Computed values

hexagonal CsBrClF in P6_3mc, hexagonal by HSE06 → energy of mixing ΔE_mix (reference states: CsBrF2 and CsBrCl2, both in space group P63/mmc) 4.651 meV atom⁻¹